Simulation summary

With r²SCAN+rVV10, we obtain for one N2 molecule in SiN:H (Si-rich, amorphous, H content 13 at.%, model Si<sub>52</sub>N<sub>56</sub>H<sub>16</sub>) (at one cell's bottleneck, centred 1.81 Å from the nearest atom of the undisturbed glass, closest contact N to N 2.21 Å) (remark: not checked against measurements; the glass is a bond-switching model; for the intact gas, which may also react with the glass; the gas reacts beyond the saddle; the gas is partly an ion, which semilocal DFT favours) a percolation barrier for permeation through the glass, measured from the free gas of 4.28 eV, a diffusion barrier (highest point on the lowest-barrier path through the glass, relative to the lowest-energy site) of 4.44 eV and a zero-point energy correction to the permeation barrier of 0.07 eV.